DFT results

| Compound | Case | Method | Remark | Result |
|---|---|---|---|---|
| pristine Rh(111) | Cl atom (bonded to Mo) of intact adsorbed MoO2Cl2, coverage 1.01 per nm² | r2SCAN+rVV10 | at best metastable, as a reacted form is lower | Cl-Mo bond distance 2.31 Å; height relative to the topmost heavy atom of the surface before adsorption 4.6 Å |
| (10$\bar{1}$0)-oriented AlN whose outermost Al atoms each carry one OH and whose outermost N atoms each carry one H | Cl atom (in ClMoO2; bonded to Mo) of the adsorbed product of the step O-H* + MoO2Cl2 → O-MoO2Cl* + HCl, coverage 1.08 per nm² | r2SCAN+rVV10 | the surface is metastable, as it has a lower form; the product may have lower forms | Cl-Mo bond distance 2.30 Å; height relative to the topmost heavy atom of the surface before adsorption 2.9 Å |
| Ru(0001) surface with a 1/4 ML p(2×2) oxygen adlayer in hcp hollow sites | Cl atom (in Cl4Mo; bonded to Mo) of reacted MoCl5 (split into Cl4Mo (on Ru) and Cl (on Ru)), coverage 0.99 per nm² | r2SCAN+rVV10 | other products may be lower | Cl-Mo bond distance 2.31 Å; height relative to the topmost heavy atom of the surface before adsorption 3.4 Å |
| clean anatase-TiO$_2$(101) slab | Cl atom (bonded to Mo, and to Ti of the surface) of intact adsorbed MoO2Cl2, coverage 0.86 per nm² | r2SCAN+rVV10 | partly dissociated, with a bond stretched by over 18% | Cl-Mo bond distance 2.70 Å; Cl–Ti bond length to the surface 2.46 Å; height relative to the topmost heavy atom of the surface before adsorption 1.7 Å |
| pristine W(110) | Cl atom (in Cl2Mo; bonded to Mo, and to W of the surface; one of 2 alike) of reacted MoOCl4 (split into Cl2Mo (on W), O (on W) and 2 × Cl (on W)), coverage 0.88 per nm² | r2SCAN+rVV10 | other products may be lower | Cl-Mo bond distance 2.40 Å; Cl–W bond length to the surface 2.55 Å; height relative to the topmost heavy atom of the surface before adsorption 2.7 Å |
| Si(100)-(2×1), with one NH2 and one H on each dimer, and every NH2 on the same side of the row | Cl atom (in ClMoO2; bonded to Mo) of the adsorbed product of the step N-H* + MoO2Cl2 → N-MoO2Cl* + HCl, coverage 0.85 per nm² | r2SCAN+rVV10 | the product may have lower forms | Cl-Mo bond distance 2.28 Å; height relative to the topmost heavy atom of the surface before adsorption 2.8 Å |
| (111)-oriented TiN with O on every N site of the next growth layer and H attached to one of every three such O atoms | Cl atom (bonded to Mo, and to Ti of the surface; accepting an H bond from O; one of 2 alike) of intact adsorbed MoCl5, coverage 1.08 per nm² | r2SCAN+rVV10 | an idealized termination; may be in another magnetic state; a bond of the surface opens | Cl-Mo bond distance 2.62 Å; Cl–Ti bond length to the surface 2.47 Å; hydrogen-bond distance to the H of the donor O–H group 2.28 Å; height relative to the topmost heavy atom of the surface before adsorption 2.5 Å |
| bare α-Al2O3(0001) | Cl atom (bonded to Mo; one of 2 alike) of intact adsorbed MoOCl4, coverage 0.73 per nm² | r2SCAN+rVV10 | partly dissociated, with a bond stretched by over 18%; a bond of the surface opens | Cl-Mo bond distance 2.28 Å; height relative to the topmost heavy atom of the surface before adsorption 4.7 Å |